Simulation summary

Within DFT-r2SCAN, a neutral H vacancy (2-fold site) in KH3Cu2P2O8F2 (C2/m) (36-atom cell) is found to have a mean radial displacement of the defect's first coordination shell (positive outward) of 0.116 angstrom and a max. displacement of host atoms of 0.650 angstrom. Within DFT-r2SCAN, BaCaTi2O6 (Pmm2) is found to have a harmonic mean of the directional hole effective masses of 1.270 mₑ. A neutral Cu-on-Si antisite defect (CuSi) in Cu2 Pd1 Si1 Te4 (I4̄2m, no. 121) (supercell size: 32 atoms) was studied in DFT-HSE06, where its electronic density of states near the Fermi level (within about 0.4 eV) equals 0.429 states/eV per atom. Within r²SCAN+D3(BJ), the (001) face of potassium sodium zinc selenide KNaZnSe₂ (C2/c, no. 15) (8.1 Å thick film) is found to have a surface energy γ of 0.39 J m-2. Within rev-vdW-DF2, the (001) face of barium scandium gold telluride BaScAuTe₃ (P2₁/m, no. 11) (9.6 Å thick film) is found to have a VBM depth below vacuum of 4.86 eV. Within r²SCAN+D3(BJ), cubic perovskite BaMoO₃ (Pm3̄m, no. 221) is found to have an electronic density of states near the Fermi level (within about 0.4 eV) of 0.379 states/eV per atom. the (010) ordered Sn₀.₇₅Ge₀.₂₅Se surface (P2/c, no. 13) (16.6 Å thick film) was studied in rMS-RPBEl (remark: doubtful: it includes the strain energy of another functional's geometry), where its surface energy γ equals 0.11 J m-2. A neutral O vacancy (VO) (next to 3 Ir) in molybdenum iridium oxide MoIr₃O₈ (R3̄, no. 148) (supercell size: 24 atoms) was studied in DFT-r2SCAN, where its mean radial displacement of the defect's first coordination shell (positive outward) equals -0.163 angstrom and its max. displacement of host atoms equals 0.325 angstrom. Within vdW-DF-cx, the (100) intermetallic Au₆AgIn₂ surface (P4₂/mnm, no. 136) (13.3 Å thick film) (remark: doubtful: it includes the strain energy of another functional's geometry) is found to have a surface energy γ of 1.44 J m-2. the strontium copper germanide SrCuGe (P6̄m2, no. 187) was studied in DFT-r2SCAN (remark: doubtful), where its electronic density of states near the Fermi level (within about 0.4 eV) equals 0.521 states/eV per atom. Within vdW-DF-C09, intermetallic Fe₂Pt₃Al (Cmmm, no. 65) (remark: doubtful: it includes the strain energy of another functional's geometry) is found to have an enthalpy of formation of -0.46 eV/atom. Within BEEF-vdW, La6Rh10Pt2Ga3As9 (P2) (far pair) is found to have an electronic density of states near the Fermi level (within about 0.4 eV) of 0.682 states/eV per atom. Within DFT-PBEsol, Sr2CuAsO (P21/m) is found to have a harmonic mean of the directional hole effective masses of 0.255 mₑ, a Hill shear modulus of 38.76 GPa, a Young's modulus E in the Hill approximation of 96.57 GPa, a maximum zone-centre vibrational frequency of the computational cell of 452.9 cm^-1, a Voigt-Reuss-Hill Poisson ratio ν_VRH of 0.246 and a longitudinal acoustic velocity (polycrystalline average) of 4.656 km/s. the (100) intermetallic MoPd₂ surface (Cmcm, no. 63) (4.1 Å thick film) was studied in DFT-PBEsol, where its electronic density of states near the Fermi level (within about 0.2 eV) equals 1.514 states/eV per atom. the potassium strontium tin bromide K₂SrSnBr₆ (R3, no. 146) was studied in mBEEF, where its computed largest eigenvalue gap in the neighborhood of the Fermi level equals 3.869 eV and its computed energy gap between occupied and unoccupied states equals 3.869 eV. Within DFT-HSE06, the (10-10) surface of SrPt2CuSi2 (P-3m1) (14.4 Å film) is found to have a vacuum work function of 4.34 eV. Within PBEsol+SOC, the (100) face of potassium cerium selenide KCeSe₄ (P4/nbm, no. 125) (6.3 Å thick film) is found to have an EA of 3.99 eV. The (100) face of strontium palladium phosphide SrPdP (I4₁md, no. 109) (6.3 Å thick film) was studied in MS1 (remark: doubtful: it includes the strain energy of another functional's geometry), where its surface energy γ equals 1.05 J m-2. intermetallic PtNiCu₃ (Imm2, no. 44) was studied in DFT-PBEsol, where its frequency of the lowest Γ-point optical mode (negative values denote imaginary frequencies) equals 89.92 cm^-1. Within PET-MAD-S 1.6 (machine-learned potential), Ga at the Zn position (GaZn) in intermetallic MgAgZn₂ (I4/mmm, no. 139) (1 out of 16) is found to have an energy of substitution of 0.12 eV. Sb substituting for S (site 3 of 8) in NbSn3S8 (P3m1) (1 in 24) was studied in PET-MAD-S 1.6 (machine-learned potential) (remark: doubtful: it includes the strain energy of another functional's geometry), where its energy of substitution equals 2.35 eV. As1 Ca2 Cd1 P1 (Cmc2₁, no. 36) was studied in DFT-r2SCAN, where its density ρ equals 4.001 g/cm³, its mean nearest-neighbor separation equals 2.741 angstrom, its length of lattice vector a equals 4.243 angstrom, its b lattice parameter equals 16.10 angstrom, its lattice parameter c equals 7.252 angstrom and its average distance from Cd to its 4 nearest neighbors equals 2.684 angstrom. Within DFT-r2SCAN, intermetallic MgWRh₂ (P4/mmm, no. 123) is found to have an electronic density of states near the Fermi level (within about 0.4 eV) of 0.571 states/eV per atom. Within r²SCAN+SOC, As at the S position (AsS) in Ag1 Br1 Hg1 S1 (Pmma, no. 51) (1 out of 8) (remark: doubtful: it includes the strain energy of another functional's geometry) is found to have an energy of substitution of 1.31 eV.